First-principles data

1. TiSi$_2$(001) (Strukturbericht C54, clean surface), surface Ti atom (bonded to 6 Si, and to O of the adsorbate; 0.1 Å below the adsorbate-free surface's top heavy atom) beside reacted Mo(CO)6 (split into C6MoO5 (on Si and Ti) and O (on Si and Ti)), coverage = 0.64/nm2: RPBE ΔSCF on r²SCAN+rVV10 geometries (remark: its lab check passed, but had no case like this; the thin slab distorts; the surface is metastable, as it has a lower form; other products may be lower) ΔE$_B$(Ti 2p3/2) relative to the substrate line 0.41 eV